Rh2CeSi2 [I4/mmm, No. 139]; GGA-PBE; formation energy -1.1 eV/atom
TiLiNaF6 [P312, No. 149]; r²SCAN+rVV10; formation energy -3.5 eV/atom
ordered Rb0.5Na0.5AgH2 [I-4, No. 82]; r²SCAN; formation energy -0.1 eV/atom
Au2Mg [I4/mmm, No. 139]; r²SCAN; formation energy -0.5 eV/atom